First-principles data

alpha-quartz silicon(IV) oxide, complex formed by silicon-site phosphorus and a vacant silicon site, charge 0, spin 1/2, about C1 symmetry, nucleus: Si with 4 O at 1.60 to 1.62 Å, 3.59 Å from the atom with the most spin
functional: r2SCAN on HSE06 geometries
net spin on the atom (in its Voronoi cell): 0.000 electrons

sinoite (disilicon dinitride oxide), vacant nitrogen site, charge -2, spin 1/2, about C1 symmetry, nucleus: Si with 1 O at 1.72 Å, 2 N at 1.88 to 1.98 Å and 2 Si at 2.36 to 2.37 Å, with the most spin
functional: DD-PBE0 on HSE06 geometries
net spin on the atom (in its Voronoi cell): 0.281 electrons